DFT results

Calculations on cleavage along a (0001) plane doped with Au at Co sites in Co [P6₃/mmc] (4.78 Au atoms/nm² (1 per 4 primitive surface cells), charge-neutral supercell, cleaved between atomic layers 1.98 Å apart) with RPBE on rescaled PBEsol geometries (remark: not checked against measurements) yield a change in unrelaxed cleavage energy per Au atom with respect to the pristine crystal of -0.93 eV, a critical cleavage stress σ_c for rigid separation, estimated at the PBEsol peak-stress opening of 25.2 GPa and a relative change in peak traction with respect to the pure crystal, estimated at the PBEsol peak opening of -12.9 %.